Computed values

Sc(0001) deposited on LaInO3(001) was studied in r²SCAN+rVV10 (remark: the interface didn't stay intact; this method failed its lab check), where its ideal work of separation equals 4.32 J/m2, its work of adhesion (limited to the metal's work of cohesion) equals 3.00 J/m2 and its wetting angle equals 0 °.